gallium monoarsenide, interstitial Li, defect charge of +1 by GGA-PBEsol -> on-site force constant of Li (in any direction) 3.1 eV/Å²
low-density non-crystalline InGaZnO4 (mass density 4.75 g/cm³), In atom (neighbours O at 2.11, 2.14, 2.32, 2.43 and 2.56 Å; H at 1.79 Å; nearest metal Ga at 3.01 Å; 1.79 Å from the defect) at interstitial H (charge -1; as H on metal; nearest metals In at 1.8 Å, Ga at 2.8 Å, In at 3.1 Å, In at 3.1 Å and Zn at 3.2 Å) by HSE06 on r²SCAN geometries (remark: such values missed their lab check, which had only other elements; a learned potential made the glass; usually not the lowest form at this charge) -> quadrupole coupling C_Q of ¹¹⁵In 445 MHz, field-gradient asymmetry η 0.79
pristine Ru(0001), reaction Hf(NEtMe)4 → Hf(NEtMe)3* + NEtMe* (Hf(NEtMe)4 = tetrakis(ethylmethylamido)hafnium) at a full inhibitor layer of butanal (bound by butanal → C4H7O* + ½ H2; 3.8 per nm²), less one molecule per cell,, A = 1.57 nm², P = 10 Pa by transition-state theory on optB88-vdW//r²SCAN+rVV10 (remark: not checked against measurements; the product can fall back, so it assumes a further step that takes 1 s; with estimated vibrations) -> log10 of the net rate per site in s⁻¹, ignoring competing reactions (150 °C) -9.5, log10 of the net rate per site in s⁻¹, ignoring competing reactions (250 °C) -9.0, log10 of the net rate per site in s⁻¹, ignoring competing reactions (350 °C) -8.9
gaseous MoS3, name: molybdenum trisulfide by PBE0-D3(BJ)//ωB97X-D3(BJ) (remark: not checked against measurements) -> vertical ionization energy 8.81 eV, vertical electron affinity 3.18 eV, adiabatic electron affinity 3.56 eV, anion vertical detachment energy 4.07 eV